Calculated properties

a Nb₂CN(112̄0) slab (P6̄m2) (slab thickness = 8.9 Å) was studied in optB88-vdW, where its workfunction equals 4.35 eV.

Bi substituting for Te in TaMoSe3Te (P3m1) (1 in 4) was studied in DFT-LDA, where its DOS within ~0.4 eV of EF equals 0.371 states/eV per atom.

Within DFT (PBE), Ti₃GeO₈ (Immm) is found to have a density of 4.551 g/cm3, a mean nearest-neighbor separation of 1.938 Å, a lattice constant a of 5.923 Å, a b of 6.508 Å, a c of 6.517 Å and an average bond length from Ge to its 6 closest atoms of 1.931 Å.

Within r²SCAN+rVV10, a 2D form of hexagonal graphite (C) (layer count 1) is found to have a cleavage energy of 0.39 J/m2.